First-principles data

Compound	Symmetry	Method	vt (polycrystal) [km s⁻¹]	Elastic Debye temperature θD [K]
Li4TeSeO8	P2221, orthorhombic	MACE-MPA-0+D3(BJ) (machine-learned potential)	3.195	485.9